At the DFT-LDA level, C6Cl4O6Ru2 (space group C2/m) (at 2 GPa) shows a V/N of 14.7 Å3/atom.

At the WC level, cubic ordered Cd0.75Hg0.25Se (space group Pm-3m) shows a V/N of 22.5 Å3/atom.

At the r²SCAN level, cubic Sc6Mg2O (space group Fm-3m) shows a V/N of 20.9 Å3/atom.

At the SCAN+rVV10 level, RaMgAsH (space group P3m1) shows a V/N of 23.6 Å3/atom.